Formula	Space group	System	Method	Remark	Result
AlGaMg6	#123	-	SevenNet-l3i5 (machine-learned potential)	-	bulk modulus B_0 42 GPa
β-AgGaO2	-	-	DFT-PBEsol	doubtful: the gap is so narrow that the bands may be inverted	electron band mass 0.21 m₀
GaGeKO4	#5	-	vdW-DF2	-	calculated E_g 2.56 eV
SSe3Sn5Te	#107	using the Pb5SSe3Te cell parameters	hybrid DFT (HSE06)	-	calculated E_g 0.46 eV
Al3B5PSb7	#25	-2.4% uniaxial deformation along [100]	hybrid DFT (HSE06)	-	calculated E_g 0.00 eV
AlBiInP	#156	-	DFT (r2SCAN)	-	volume 28.4 Å³/atom
CoCuAl2	I4/mmm	+2% uniaxial strain along [110]	DFT (r2SCAN)	-	cell parameter a 4.062 Å; lattice parameter c 11.72 Å; crystal density 6.063 g/cc; mean nearest-neighbor separation 2.468 Å; shortest center-to-vertex distance in the Al coordination polyhedron 2.457 Å; longest Al bond length in the first coordination shell 2.930 Å
CrMn2Te6	#12	-	rev-vdW-DF2	-	electronic density of states near the Fermi level (within about 0.2 eV) 0.470 states/eV per atom; spin polarization near the Fermi level 18.72 %; maximum site-projected spin moment 3.042 μ_B
FeHf3Rh2	#123	-	AM05	-	electronic density of states near the Fermi level (within about 0.2 eV) 0.740 states/eV per atom; spin polarization near the Fermi level 13.93 %; maximum site-projected spin moment 0.419 μ_B
Cd5Sr	#216	-	DFT-PBEsol	-	frequency of the lowest Γ-point optical mode (negative values denote imaginary frequencies) 42.79 1/cm
MgMnNb6	#200	-0.8% uniaxial deformation along [111]	DFT-PBEsol	doubtful	electronic density of states near the Fermi level (within about 0.2 eV) 0.738 states/eV per atom
AsGa2In2P3	#35	Cmm2 ordered phase	sX-LDA	-	calculated E_g 0.97 eV